DFT results

When Te at the B position in AlB2-type TaB₂ (1 in every 16 substituted) is calculated with vdW-DF3-opt1, the density of states within about 0.4 eV of the Fermi level is 0.359 states/eV per atom. When the (100) surface of MgCoGe (P4/nmm) (9.6 Å thick film) is calculated with r2SCAN+rVV10, the surface energy is 1.71 J/m².